DFT results

When monoclinic ordered ThSe1.5S1.5 (Pm, monoclinic) is calculated with r2SCAN+D3(BJ), the mass density is 6.013 g/cm3, the avg. NN distance r_NN is 2.555 Å, the unit-cell edge length a is 5.597 Å, the unit-cell edge length b is 4.194 Å, the lattice parameter c is 9.440 Å and the lattice parameter β (conventional cell) is 96.54 °.
When a N_O center (site 1 of 4) in monoclinic Ca2WMoO8 (C2, monoclinic) (12.5% N doping) is calculated with WC, the total spin magnetic moment of the cell is 1 Bohr magnetons and the largest local spin magnetic moment μ_spin is 0.627 Bohr magnetons.
We ran PBEsol on an orthorhombic ordered Zr0.5Ti0.5O2(100) slab (Pmn21, orthorhombic) (3.9 Å thin film) and found that its avg. NN distance r_NN is 1.833 Å, its slab thickness d between the centres of the outermost atoms is 2.449 Å and its shortest interatomic distance is 1.804 Å.
When the (100) surface of PdNiGaAs (Pmn21) (7.0 Å film) is calculated with r2SCAN, the mean density of states in a window of roughly ±0.2 eV centred on E_F is 0.481 states/eV per atom.
We ran revPBE on trigonal HfTa2C3 (P-3m1, trigonal) (remark: doubtful: it includes the strain energy of another functional's geometry) and found that its enthalpy of formation is -0.81 eV atom⁻¹.
When an orthorhombic Zn3S2Se(100) slab (Imm2, orthorhombic) (7.6 Å thin film) is calculated with PBEsol, the electron affinity χ is 3.19 eV.
We ran HSE06@PBE on Ge5Si3 (P3m1) and found that its calculated widest DOS gap near the Fermi level E_F is 0.998 eV and its calculated energy gap between occupied and unoccupied states is 0.998 eV.
When a cubic ordered Ta0.5Nb0.5(110) slab (Pm-3m, cubic) (7.0 Å thin film) is calculated with PBEsol, the surface energy is 2.45 J/m^2.
We ran PBEsol on a rhombohedral TiCrC2(11-20) slab (R-3m, rhombohedral) (5.9 Å thin film) and found that its vacuum work function is 4.33 eV.
When a hexagonal zinc(II) selenide(10-10) slab (3.5 Å thin film) is calculated with PBE, the avg. NN distance r_NN is 2.402 Å, the slab thickness d between the centres of the outermost atoms is 1.684 Å and the shortest interatomic distance is 2.402 Å.
We ran MACE-MPA-0 (machine-learned potential) on orthorhombic Ta2NbN3 (Imm2, orthorhombic) and found that its shear modulus (VRH average) is 102.8 GPa, its Hill Young's modulus E_H is 280.8 GPa, its polycrystalline Poisson's ratio ν (Hill average) is 0.366, its longitudinal wave velocity of the polycrystalline aggregate is 6.340 km s⁻¹, its transverse elastic wave velocity in the polycrystal is 2.913 km s⁻¹ and its Debye characteristic temperature from elastic data is 434.8 K.
We ran PBE+D3(BJ) on a V_In^× center (4-fold site) in trigonal In2GaS4 (P3m1, trigonal) (calculated in a cell of 28 atoms) (remark: doubtful) and found that its mean density of states in a window of roughly ±0.4 eV centred on E_F is 0.119 states/eV per atom.